Computed values

Calculations on Al_Ti in SrTiSiO5 in C2/c with r2SCAN with HSE06 band edges yield a ZPL of the conduction-band-to-defect transition (initial charge state 0) of 3.38 eV, a Franck–Condon shift for electron capture at charge 0 of 1.51 eV, an average phonon energy for electron capture in charge state 0 of 69 meV, a lower-bound Huang-Rhys factor for capture of an electron by the defect with charge 0 of 21.7, a classical activation energy for non-radiative electron capture by a centre of charge 0 of 0.58 eV and a PL band maximum ħω_max for radiative capture of a CBM electron in charge state 0 of 1.87 eV.